We ran r²SCAN on cadmium mercury zinc selenide (Cd2Hg2ZnSe5) [Cm] (+0.75% biaxial strain in the (001) plane) (remark: without LO-TO splitting) and found that its highest Γ-point phonon frequency is 204 cm^-1.
When AlCoMoNi [Pmmm] is calculated with SevenNet-0 (machine-learned potential) (remark: without LO-TO splitting), the highest Γ-point phonon frequency is 305 cm^-1.
We ran r²SCAN on LaRhF6 [R-3] (remark: doubtful: it relaxed to a cell whose proportions differ from the given one's by over 8%) and found that its elastic stiffness constant C13 is 16.03 GPa, its elastic stiffness constant C33 is 49.27 GPa, its elastic stiffness constant C44 is 24.19 GPa, its VRH Poisson's ratio is 0.245, its longitudinal wave velocity of the polycrystalline aggregate is 2.593 km s⁻¹ and its aggregate shear-wave velocity V_S is 1.507 km s⁻¹.
When zirconium molybdenum nitride (ZrMo2N3) [P4/nmm] is calculated with r2SCAN+SOC, the volume per atom is 10.7 Å³/atom.